Computed values

## gas-phase dissociative ionization e⁻ + Sn(SMe)4 → Sn(SMe)3 + SMe⁺ (rearranged) + 2 e⁻
ωB97M-V//ωB97X-D3(BJ) results
remark: not checked against measurements
Eth (thermochemical, 0 K): 10.67 eV

## gaseous SnCl2(NHMe2), name: dichloro(dimethylamine)tin
G0W0@ωB97X-D3(BJ)//ωB97X-D3(BJ) results
remark: not checked against measurements
binding energy of occupied level 14 counted down from the HOMO, degenerate levels counted once: 22.4 eV
binding energy of occupied level 15 counted down from the HOMO, degenerate levels counted once: 23.5 eV
binding energy of occupied level 16 counted down from the HOMO, degenerate levels counted once: 23.8 eV
binding energy of occupied level 17 counted down from the HOMO, degenerate levels counted once: 24.0 eV
binding energy of occupied level 18 counted down from the HOMO, degenerate levels counted once: 29.8 eV

## vapor-phase ligand metathesis of Al(CH3)2Cl with GeH4 giving AlH(CH3)Cl and GeH3CH3
transition-state theory with Eckart tunneling on PW6B95-D3(BJ)//ωB97X-D3(BJ) results
remark: not checked against measurements
log10(k∞/cm³ molecule⁻¹ s⁻¹) at 100 °C: -30.2
log10(k∞/cm³ molecule⁻¹ s⁻¹) at 200 °C: -26.7
log10(k∞/cm³ molecule⁻¹ s⁻¹) at 300 °C: -24.4
log10(k∞/cm³ molecule⁻¹ s⁻¹) at 400 °C: -22.8

## α-AlF3(01-12), five-coordinated site, reaction Al(CF3COO)* + 2 F* → Al vacancy + AlF2(CF3COO)(g) at a top Al atom (originally bonded to 5 F), 1.92 nm² cell
rev-vdW-DF2//r2SCAN+rVV10 results
remark: not checked against measurements
E_des of the etch product: 5.51 eV

## AlTiN2 in I41/amd, interstitial Cl diffusion, at rest Cl takes a site of N and pushes that atom out, in the fastest direction, within the (001) plane
r2SCAN+rVV10 + harmonic transition-state theory on rescaled r2SCAN geometries and vibrations results
remark: not checked against measurements; the small cell strains the interstitial, raising its energy; the small cell strains the saddle, raising its energy; a lower path may have been missed; most of the impurity would be trapped at vacancies, so a measured diffusivity would be lower
log₁₀ D (D in m²/s) at 100 °C: -56.4
log₁₀ D (D in m²/s) at 400 °C: -34.6
log₁₀ D (D in m²/s) at 800 °C: -24.5
apparent activation energy of the diffusion coefficient at 400 °C: 3.62 eV
log10 of the diffusion pre-exponential factor D0 (m²/s) at 400 °C: -7.5

## intermediate of the gas-phase protolysis Pt(CH3)2(cod) + PH3 → Pt(CH3)(PH2)(cod) + CH4, singlet, whose only reacting bonds are the old Pt-C and the new Pt-P; cod: 1,5-cyclooctadiene
ωB97M-V//ωB97X-D3(BJ) results
remark: not checked against measurements
relative enthalpy ΔH at 298 K (isolated reactants taken as zero): 45.9 kJ/mol

## amorphous In-Ga-Zn oxide (In:Ga:Zn = 2:1:2), Ga atom (with a share of the trapped electrons; neighbours O at 1.85, 1.85 and 1.91 Å; nearest metal Zn at 2.72 Å; 1.6 Å from the defect) at an O vacancy (charge 0; the missing O was bonded to 1 In, 1 Ga and 1 Zn; nearest metals Ga at 1.6 Å, In at 1.6 Å, Zn at 2.0 Å, In at 3.3 Å and Zn at 3.4 Å)
DFT (r2SCAN) results
remark: a learned potential made the glass
increase in s-electron count within the atomic sphere relative to the same atom without the defect: 0.06

## hydroxylated monoclinic ZrO2(-111), with 4.5 bridging OH per nm², C atom (in C12H10Co2O6; bonded to 3 C and Co) of reacted dicobalt hexacarbonyl tert-butylacetylene (rearranged), coverage 0.75 per nm²
r2SCAN+rVV10 results
remark: other products may be lower
lower end of the C–C bond-length range: 1.42 Å
d_max(C–C): 1.51 Å
C-Co bond distance: 2.11 Å
vertical position with respect to the top non-H surface atom prior to adsorption: 3.2 Å

## rutile germania in P42/mnm, Al_Ge–Al_Ge, charge 0, spin 1, about Cs symmetry, nucleus: Ge with 6 O at 1.83 to 1.97 Å, 1.97 Å from the atom with the most spin
hybrid DFT (HSE06) results
nuclear quadrupole coupling constant CQ of ⁷³Ge: 20.6 MHz
EFG asymmetry parameter η: 0.03
N↑ − N↓ in the atom's Voronoi cell: -0.008 electrons
site-projected net spin of s character (PAW sphere): -0.003 electrons
Np↑ − Np↓ in the atom's PAW sphere: -0.007 electrons
d-orbital spin population in the atom's PAW sphere: -0.002 electrons

## substitutional Pd at the Co site 0.2 Å below the Al/Co-terminated CoAl(110) surface
r2SCAN+rVV10 on rescaled rev-vdW-DF2 geometries results
remark: the same calculation in rev-vdW-DF2 missed its lab check on pure metals; the slab may have a lower magnetic state
substitution energy of Pd for Co relative to solid Pd and ferromagnetic bulk Co: -1.36 eV
segregation energy E_seg with respect to the same type of site at a depth of 4.1 Å (negative if this site is favoured): -1.16 eV

## zinc-blende boron nitride, Vac_N–S_N, charge +1, spin 1/2, about Cs symmetry, nucleus: B with 4 N at 1.55 to 1.56 Å, 2.48 Å from the atom with the most spin, mean of 3 alike
DD-PBE0 on HSE06 geometries results
remark: a lower, rearranged state exists
a_iso(¹¹B): 8.26 MHz
¹¹B anisotropic hyperfine constant b (A∥ = a + 2b): 1.05 MHz
nuclear quadrupole coupling constant of ¹¹B: 0.26 MHz
N↑ − N↓ in the atom's Voronoi cell: 0.008 electrons

## a-GaZnO (Ga:Zn = 1:2), Ga atom (bonded to 5 O; 3.55 Å from the defect) at an O vacancy (charge 0; the missing O was bonded to 4 Zn; nearest metals Zn at 1.5 Å, Zn at 1.6 Å, Zn at 1.9 Å, Zn at 2.2 Å and Zn at 3.1 Å)
DFT (r2SCAN) results
remark: not checked against measurements; a learned potential made the glass; with the core hole its sign may differ
initial-state Ga 1s core-level shift (CLS) from the mean Ga binding energy in the defect-free film: 0.18 eV
initial-state contribution to the Ga 1s binding energy shift, referenced to the same atom with no defect present: 0.00 eV

## an O vacancy holding one H in amorphous In-Si oxide (In:Si = 5:1), charge -1, with H bonded to Si at 1.46 Å, and 2.40 Å from the nearest O
DFT (r2SCAN) results
remark: a learned potential made the glass; this method's wavenumbers just missed their lab check
maximum harmonic vibrational wavenumber of H: 2261 cm^-1
Bader charge of H: -0.72 e

## SiO2 (amorphous, OH surface density 4.1/nm²), etch step (*O)2SiF2 + H(g) → (*O)SiHF2 + *O• (H• breaking the Si-O back bond, from the Si side; once the site has reacted with 1 HF), at a site with one Si that starts bonded to F at 1.57, F at 1.58, O at 1.60 and O at 1.61 Å, whose 1.61 Å bond breaks, 1.45 nm² cell
HSE06-D3(BJ)//r2SCAN+rVV10 with a ωB97M-V cluster correction results
remark: not checked against measurements; one patch of a glass that a learned potential made; one site of one small amorphous model; the surface is metastable, as it has a lower form
initial-state adsorption energy Ead (negative for binding): -0.03 eV

## wurtzite Al0.75Sc0.25N:O with 6.25% anion-site substitution and 2.08% of cation sites vacant for charge compensation, (0001) film at -2% biaxial strain, one quasi-random Al35Sc12N45O3 cell, uniform polarization reversal through the layered hexagonal structure
DFT (r2SCAN) results
remark: not checked against measurements
energy barrier for polarization reversal: 433.5 meV per formula unit
E_reversed − E_initial (dopants fixed in place): 11.0 meV per formula unit

## α-aluminum oxide in R-3c, F_O–Cl_O, charge -1, spin 1/2, about C1 symmetry, nucleus: O with 4 Al at 1.79 to 2.02 Å, 2.67 Å from the atom with the most spin
hybrid DFT (HSE06) results
remark: this charge is never the stable one
smallest-magnitude principal value of the ¹⁷O hyperfine tensor: -82.9 MHz
oxygen-17 hyperfine interaction tensor eigenvalue with the middle absolute value: -83.3 MHz
principal component of A(¹⁷O) with the largest absolute value: -115 MHz
core-polarisation term of the isotropic ¹⁷O HFCC: 7.34 MHz

## outdiffusion of phosphorus at the ZrSi2(021) surface with Si termination, axes c < a < b, 1.6 P atoms/nm², from its most stable site up to 2.58 Å deep to that on the surface
r2SCAN+rVV10 on rescaled rev-vdW-DF2 geometries results
remark: not checked against measurements; a whole plane shifted sideways, so it may depend on the slab's size; metastable, as a structure with a displaced host atom lies over 1 eV lower; the saddle leads to a state with a displaced host atom; not the effective barrier, as the route passes a lower minimum that would trap the atom
energy of the saddle point relative to the starting site, without zero-point energy: 0.41 eV

## germanium, Vac_Ge–P_Ge, net spin 1 μB at charge -2 and 0 μB at charge -3
hybrid DFT (HSE06) results
remark: less sure for a partly filled level; such values missed their lab check
relaxation energy in charge state -2, from the equilibrium geometry of charge state -3: 0.05 eV
HR factor, q = -2, starting at the q = -3 geometry: 4.2
effective phonon frequency ħΩ for charge state -2 in the -2/-3 configuration coordinate diagram: 12 meV
relaxation energy in charge state -3, from the equilibrium geometry of charge state -2: 0.06 eV
HR factor, q = -3, starting at the q = -2 geometry: 4.3
effective phonon frequency ħΩ for charge state -3 in the -2/-3 configuration coordinate diagram: 13 meV

## beta-Si3N4 (0001) (clean surface), F atom (in F4Mo; bonded to Mo; F-Mo 1.82 Å) of reacted MoF6 (split into F3Mo (on N) and 3 × F (on Si)), coverage 0.67 per nm²
r2SCAN on r2SCAN+rVV10 geometries results
remark: the surface is metastable, as it has a lower form; other products may be lower; less sure, as electrons probably drifted into a level that the hole pulls down
final-state Bader charge of F, including the core-hole charge: 0.07 e
extra electrons in the adsorbate's Bader volumes with the core hole relative to the ground state (overestimate of charge transfer): 0.57

## gaseous Ge(CH2SiMe3)Cl3, name: trichloro(trimethylsilylmethyl)germane
G0W0@ωB97X-D3(BJ)//ωB97X-D3(BJ) results
remark: not checked against measurements
binding energy of occupied level 15 counted down from the HOMO, degenerate levels counted once: 22.4 eV
binding energy of occupied level 16 counted down from the HOMO, degenerate levels counted once: 23.5 eV
binding energy of occupied level 17 counted down from the HOMO, degenerate levels counted once: 24.8 eV
binding energy of occupied level 18 counted down from the HOMO, degenerate levels counted once: 26.1 eV

## freestanding 6-cation-layer (100) slab cleaved from bulk C2/m β-Ga2O3, indexed on a 12.2 × 3.0 × 5.8 Å cell, 2×1 cell, bare, doped with 2 Mg for Ga and 1 O vacancy per 35 Å² cell, dopants in the second cation layer
one-shot HSE06 on r2SCAN+rVV10 orbitals and geometries results
remark: not checked against measurements; the k-mesh can miss a band edge
ionization energy of the surface near the dopants: 7.73 eV
IE (face away from the dopants): 8.18 eV
electron affinity of the surface near the dopants: 3.89 eV
surface electron affinity on the side of the slab furthest from the dopant atoms: 4.34 eV
computed VBM–CBM gap (counting any surface states): 3.84 eV

## a-GaZnO (Ga:Zn = 1:1), Ga atom (bonded to 4 O; 3.74 Å from the defect) at an O vacancy holding two H (charge 0; as two H on metals; the missing O was bonded to 1 Ga and 2 Zn; nearest metals Ga at 1.8 Å, Zn at 2.0 Å, Zn at 2.1 Å, Zn at 2.8 Å and Zn at 3.7 Å)
DFT (r2SCAN) results
remark: not checked against measurements; a learned potential made the glass; with the core hole its sign may differ
initial-state Ga 1s core-level shift (CLS) from the mean Ga binding energy in the defect-free film: -0.29 eV
initial-state contribution to the Ga 1s binding energy shift, referenced to the same atom with no defect present: 0.02 eV

## clean W(110), band of the C-C stretch of CH bonded to two C and Ru (the lower in wavenumber of 2 such; one mode per cell) at the reacting site after the step RuCp2 → Ru(C5H5)* + C5H5*, 1.1 nm² cell
DFT (PBEsol) results
remark: such values missed their lab check in r2SCAN+rVV10; the product may have lower forms
harmonic vibrational frequency: 1117 cm^-1

## non-crystalline In–Ga–Zn oxide with [In]:[Ga]:[Zn] = 1:3:2, O atom (neighbours Ga at 1.85 Å (which has 4 O), Zn at 1.99 Å (4 O), In at 2.10 Å (5 O); 2.66 Å from the defect) at an O vacancy (charge 0; the missing O was bonded to 1 In, 1 Ga and 2 Zn; nearest metals Ga at 1.5 Å, Zn at 1.5 Å, Zn at 2.3 Å, In at 2.7 Å and Ga at 3.4 Å), 1 eV broadening, energy scale calibrated to ZnO's measured peak
r2SCAN with a full core hole results
remark: such values missed their lab check; a learned potential made the glass
oxygen K-edge photoabsorption onset (defined by σ reaching 0.25 Mb): 532.09 eV
E_centroid (O K-edge XAS, 528–548 eV): 538.53 eV
1st peak energy in O K-XANES (of 3 peaks): 533.8 eV
hν at the 2nd of 3 O K-edge absorption maxima: 536.8 eV
photon energy at the 3rd of 3 O K-edge absorption maxima: 538.4 eV